First-principles data

We ran PBEsol on CaRhAlSi2 (I-4m2) and found that its C33 is 233.2 GPa, its C44 is 76.19 GPa, its VRH Poisson's ratio is 0.262, its longitudinal wave speed c_L in a polycrystal is 6.677 km/s, its polycrystalline shear wave velocity is 3.792 km/s and its Debye characteristic temperature from elastic data is 491.6 K.

When MgI2 (R-3m) is calculated with r2SCAN+D3(BJ), the heat of formation is -1.47 eV/atom. Measurements on MgI2 (hexagonal, P-3m1) find a formation enthalpy of -366.9 kJ/mol (298 K).